First-principles data

* Ti substituting for Al at the coincidence interface of RuAl(110) with Ti-terminated TiN(111), lowest-energy site, one solute atom per 1.64 nm², 13:21 surface unit cell match, twist angle 11.3°, TiN strain 1.7% and -1.2%: DFT (r2SCAN) (remark: an idealized interface, with no sites tried inside the TiN) nearest Ru neighbor distance of the Ti solute 2.58 angstrom, nearest Al neighbor distance of the Ti solute 2.91 angstrom, Bader charge of the Ti solute 1.49 e, V_Voronoi of the Ti solute 14.0 Å³